NiAuSn (space group I4/mmm, No. 139), +0.75% uniaxial strain parallel to [100]
functional: r2SCAN
volume: 17.3 Å³/atom

PbGe4C (space group P3m1, No. 156), constrained to the SnGe4C lattice
functional: LDA
lowest zone-centre optic mode frequency (negative when imaginary): 35.04 cm^-1

CrCdInF6 (space group P312, No. 149), constrained to the MoCdInF6 lattice
functional: HSE06
remark: without LO-TO splitting
highest phonon wavenumber at q = 0 (without LO–TO splitting): 494 cm^-1

carborundum (space group P63/mmc, No. 194)
functional: r2SCAN
remark: doubtful
heat of formation: 0.50 eV/atom
measured: SiC (phase not stated): formation enthalpy = -15 kcal/mol (298 K)

V4Fe3W (space group Im-3m, No. 229)
functional: PET-OMat-S (machine-learned potential)
G_VRH: 91.86 GPa
Hill Young's modulus EH: 239.6 GPa
largest normal-mode wavenumber at the simulation cell's Brillouin-zone center: 313.0 cm^-1
energy relative to the composition-weighted average of VW and VFe in their Pm-3m forms: 18.82 meV atom⁻¹
Poisson's ratio νH in the Hill approximation: 0.304
longitudinal sound speed in the polycrystalline material: 5.998 km/s

chalcopyrite copper aluminium ditelluride, -3% isotropic strain within the (100) plane
functional: r²SCAN0
calculated band gap Eg: 2.94 eV
measured: unstrained CuAlTe2 (chalcopyrite, I-42d): band gap = 2.06 eV (300 K)

PbZn2HgS4 (space group I-42m, No. 121)
functional: r2SCAN
electron band mass: 0.90 m_0

Mg2AgSb (space group Fm-3m)
functional: r2SCAN
volume: 21.2 Å³/atom